Computed values

Formula; Space group; Case; Theory; Remark; Result
HfZr3N4; Imm2; -; r2SCAN; -; DOS within ~0.2 eV of E_F 0.249 states/eV per atom
orthorhombic Ta₃CN₂(0 1 0); Amm2, No. 38; thickness t = 13.8 Å; PBE; -; DOS within ~0.2 eV of E_F 0.367 states/eV per atom
trigonal PtSeTe(112̄0); P3m1, No. 156; thickness t = 5.9 Å; r2SCAN; -; DOS within ~0.2 eV of E_F 0.384 states/eV per atom
rhombohedral intermetallic Cu₄Al₃(112̄0); R3̄m, No. 166; thickness t = 6.7 Å; r2SCAN; -; DOS within ~0.2 eV of E_F 0.313 states/eV per atom
W2Mo; I4/mmm; -; PBEsol; -; DOS within ~0.2 eV of E_F 0.518 states/eV per atom
InAlBi2; R-3m; (11-20) surface, 8.5 Å film; rev-vdW-DF2; -; DOS within ~0.2 eV of E_F 0.562 states/eV per atom
L10 NiFe; P4/mmm; (110) surface, 10.5 Å film; WC; -; "DOS within ~0.2 eV of E_F 0.877 states/eV per atom; maximum atom-resolved spin moment 2.917 μB"
trigonal europium cadmium arsenide EuCd₂As₂(0001); P3̄m1, No. 164; thickness t = 21.3 Å; PBEsol; doubtful; "DOS within ~0.2 eV of E_F 0.280 states/eV per atom; near-E_F spin polarization 88.13 %"
intermetallic NaBi; -; (110) film, around 12 Å thick, {100} surface in the parent cubic setting, substitutional Cd on the outermost Na sites; RPBE; doubtful; DOS within ~0.2 eV of E_F 0.352 states/eV per atom
orthorhombic titanium(III) oxychloride; Pmmn, No. 59; sheet, 1-layer; r2SCAN; -; DOS within ~0.2 eV of E_F 0.512 states/eV per atom
intermetallic FeCoNi; -; (001) film, roughly 12 angstroms thick, using the ordered phase's crystallographic axes, outermost iron atoms replaced by ruthenium; BLYP; -; "DOS within ~0.2 eV of E_F 1.285 states/eV per atom; near-E_F spin polarization -42.54 %; maximum atom-resolved spin moment 2.754 μB"
rock-salt vanadium carbide; Fm3̄m, No. 225; -; LDA; -; "DOS within ~0.2 eV of E_F 0.544 states/eV per atom; average Fermi velocity 4.793 10⁵ m/s"
hexagonal titanium molybdenum nitride TiMoN₂(112̄0); P6̄m2, No. 187; thickness t = 5.7 Å; PBE; -; DOS within ~0.2 eV of E_F 0.702 states/eV per atom
tetragonal WSi2; I4/mmm; -; optB88-vdW; -; DOS within ~0.2 eV of E_F 0.087 states/eV per atom
orthorhombic iron nickel boride FeNiB₂(1 0 0); Pmn2₁, No. 31; thickness t = 4.6 Å; RPBE; doubtful; DOS within ~0.2 eV of E_F 0.470 states/eV per atom
trigonal intermetallic Ag₂In₃(101̄0); P3̄m1, No. 164; thickness t = 4.1 Å; PBEsol; -; DOS within ~0.2 eV of E_F 0.676 states/eV per atom
monoclinic ordered Hf₀.₂₅Ti₀.₇₅N(0 1 0); C2/m, No. 12; thickness t = 4.6 Å; PBE; -; DOS within ~0.2 eV of E_F 0.603 states/eV per atom
orthorhombic W₃GeSi₅(0 1 0); Fmm2, No. 42; thickness t = 20.7 Å; PBE; -; DOS within ~0.2 eV of E_F 0.387 states/eV per atom
orthorhombic intermetallic PtSn₄(0 0 1); Ccce, No. 68; thickness t = 9.6 Å; r2SCAN; -; DOS within ~0.2 eV of E_F 0.505 states/eV per atom
cubic tantalum monoboride; Fm3̄m, No. 225; -; PBE+SOC; -; "DOS within ~0.2 eV of E_F 0.196 states/eV per atom; average Fermi velocity 5.179 10⁵ m/s"
GeSi2C2Sn; Cm; (010) surface, 5.2 Å film; r2SCAN; -; DOS within ~0.2 eV of E_F 0.338 states/eV per atom
gray antimony (Sb); -; (0001) facet, thickness t = 11.0 Å; PBE; doubtful: the k-mesh, or the interpolation on it, may be too coarse; DOS within ~0.2 eV of E_F 0.065 states/eV per atom
rhombohedral intermetallic Ag₂Cu₂Al(112̄0); R3m, No. 160; thickness t = 7.0 Å; PBEsol; doubtful; DOS within ~0.2 eV of E_F 0.246 states/eV per atom
B27 titanium monosilicide(0 1 0); -; thickness t = 5.5 Å; PBEsol; -; DOS within ~0.2 eV of E_F 0.615 states/eV per atom
monoclinic niobium tungsten sulfide NbWS₄; Cm, No. 8; sheet, 1-layer; PBE+D3(BJ); -; DOS within ~0.2 eV of E_F 0.457 states/eV per atom
Ti; P6/mmm; (11-20) surface, 6.8 Å film; PBEsol; -; DOS within ~0.2 eV of E_F 1.892 states/eV per atom
tetragonal iridium palladium nickel germanide IrPd₂NiGe₂(0 0 1); P4̄m2, No. 115; thickness t = 6.4 Å; PBEsol; -; DOS within ~0.2 eV of E_F 0.713 states/eV per atom
WGeSi; -; (001) film, film thickness ca. 12 Å, Miller indices {101} referred to the underlying tetragonal lattice; PBEsol; -; DOS within ~0.2 eV of E_F 0.429 states/eV per atom
intermetallic MnGa; -; (110) film, ~9 Å thick ({100} of the parent cubic lattice); PBEsol; -; "DOS within ~0.2 eV of E_F 0.658 states/eV per atom; near-E_F spin polarization -2.24 %; maximum atom-resolved spin moment 2.652 μB"
trigonal cobalt nickel arsenide CoNiAs₂(101̄0); P3̄m1, No. 164; thickness t = 9.4 Å; PBE; -; DOS within ~0.2 eV of E_F 0.651 states/eV per atom
ordered Mg₀.₇₅Cd₀.₂₅; -; (10-11) film, ≈7 Å thick, Cd → Hg substitution at the outermost Cd sites; revPBE; doubtful: the k-mesh, or the interpolation on it, may be too coarse; DOS within ~0.2 eV of E_F 0.354 states/eV per atom
orthorhombic intermetallic NbW₂(0 1 0); Cmmm, No. 65; thickness t = 4.5 Å; PBE; -; DOS within ~0.2 eV of E_F 1.109 states/eV per atom